DFT results

* orthorhombic copper germanium selenide [Imm2, #44], (100)-oriented surface, 4.0 Å slab: r2SCAN meta-GGA calculated E_g (direct) 0.759 eV [observed: bulk Cu2GeSe3 (Imm2): band gap = 0.78 eV (direct)]
* orthorhombic GeSi2N4 [Imma, #74], neutral Si monovacancy (VSi) (4-fold site), periodic cell with 56 atoms: HSE06 hybrid DFT calculated width of the largest electronic gap close to E_F 1.577 eV, calculated HOMO-LUMO gap 0.448 eV, total spin magnetic moment of the cell 4 μ_B, maximum local spin moment 0.533 μ_B
* BiTaS2Se2 [Cm], sheet, 1 layer: PBE+D3(BJ) average nearest-neighbour interatomic distance 2.575 Å, thickness between the outermost atoms 3.496 Å, a-axis lattice constant 3.498 Å, unit-cell parameter b 6.701 Å
* orthorhombic YbSi [Cmcm, #63], neutral Yb monovacancy (VYb), supercell of 32 atoms, under silicon-rich conditions: GGA-PBEsol formation energy E_f 1.43 eV
* TaAsCl [R3m], sheet, 2 layers: DFT-LDA cleaving energy 0.23 J m⁻²
* AgGaTe2 [I-42d], (110) surface, 8.9 Å film: DFT-LDA (remark: doubtful: it includes the strain energy of another functional's geometry) surface formation energy 0.41 J m⁻²
* MgCdCl4, neutral Cd monovacancy (VCd) in a sheet, periodic cell with 24 atoms: HSE03 calculated HOMO-LUMO gap 2.822 eV
* orthorhombic KLaC2O6 [Pmn21, #31], (100)-oriented surface, 10.2 Å slab: GGA-PBE ionization potential 5.84 eV
* tetragonal W2B (ditungsten boride) [I4/mcm, #140], neutral interstitial H atom (H_i), (001) biaxial strain ε = -2%, 24-atom cell, B-rich limit: GGA-PBE formation energy E_f 0.88 eV
* monoclinic Pb2GeSi3C3Sn3 [Cm, #8]: GGA-PBE (remark: doubtful: the cell and its end members may not have kept one structure) energy relative to the composition-weighted average of GeSiCSn and PbSiCSn in their Cm forms 39.75 meV/atom
* Pt2Si3 [P63/mmc], (0001) surface, 18.1 Å film: rev-vdW-DF2 electron work function 4.51 eV
* rhombohedral ZnInAlS4 [R3m, #160], Sn substituting for In (SnIn), 1/4 substitution: GGA-PBE a-axis lattice constant 3.966 Å, lattice constant c 32.53 Å, average nearest-neighbor distance at the 6-coordinate dopant site 2.739 Å, atomic volume change ΔΩ/Ω_0 0.763 %
* triclinic LiAg3Mg2C4O12 [P1, #1]: GGA-PBEsol (remark: doubtful) harmonic average of the effective mass of holes over crystal directions 6.235 mₑ
* tolbachite (CuCl2) [C2/m], sheet, 2 layers: r2SCAN+D3(BJ) ionization potential 7.09 eV
* face-centered cubic nickel, substitutional Mn (MnNi), 6.25% Mn-doped: GGA-PBEsol (remark: doubtful) density of states within about 0.4 eV of the Fermi energy 1.698 states/eV per atom, spin polarization near the Fermi level -39.96 %, total spin magnetic moment of the cell 7.478 μ_B, maximum local spin moment 0.666 μ_B
* trigonal SrAl2Si2 [P-3m1, #164], (11-20)-oriented surface, 8.4 Å slab: GGA-PBEsol surface formation energy 0.88 J m⁻²
* TiMoN2 [P-6m2], (11-20) surface, 8.6 Å film: GGA-PBEsol surface formation energy 2.37 J m⁻²
* triclinic Hf4S7O [P1, #1]: WC ΔH_f -1.80 eV atom⁻¹
* FePt (iron platinum), (110) slab, thickness t ≈ 8 Å: WC magnetic moment 1.68 μ_B/atom
* hexagonal TiTaSi2 [P-6m2, #187]: GGA-PBEsol bulk modulus B 170 GPa
* diamond cubic Si [Fd-3m], Al substituting for Si, 1.85% Al: PW91 calculated width of the largest electronic gap close to E_F 0.536 eV, calculated HOMO-LUMO gap 0.000 eV [observed: undoped Si (diamond structure, Fd-3m): band gap = 1.12 eV]
* BeZn2S3 [P3m1]: PET-MAD-S 1.6 (machine-learned potential) ΔH_f -1.07 eV atom⁻¹
* monoclinic Mo2S3Se [C2/m, #12], two-dimensional structure, 2 layers thick: GLLB-SC calculated E_g (direct) 2.046 eV
* InGaAlP3 [P3m1], neutral Ga-on-Al antisite, 24-atom cell, from the pure elements: GGA-PBE formation energy E_f 0.44 eV